r2SCAN gives Ru substituting for Ni at the Σ9 (221)[1-10] symmetric tilt grain boundary in CsCl-type NiAl (1.35 solute atoms per nm²) (remark: a lower structure may exist; the solute's site lies off the boundary plane) a smallest distance between an ruthenium atom and any aluminum atom of 2.47 Å, a smallest distance between an ruthenium atom and any nickel atom of 2.71 Å, a Q_Bader of solute Ru of -3.23 e and a normal expansion relative to the clean grain boundary of 0.00 Å.